First-principles data

HSE06 run on anatase TiO2 in I41/amd, Y on Ti's site, charge +1, spin 1, about D2d symmetry, nucleus: Ti with 6 O at 1.83 to 2.14 Å, 2.14 Å from the atom with the most spin, mean of 4 alike (remark: a lower, rearranged state exists) finished: ⁴⁷Ti isotropic hyperfine coupling constant = 1.36 MHz, ⁴⁷Ti anisotropic hyperfine coupling b (A∥ = a + 2b) = -0.09 MHz, ⁴⁷Ti quadrupolar coupling constant = 29.2 MHz, EFG asymmetry parameter η = 0.50, atomic spin population (Voronoi partitioning) = -0.019 electrons, s contribution to the site's PAW-sphere spin magnetisation = -0.001 electrons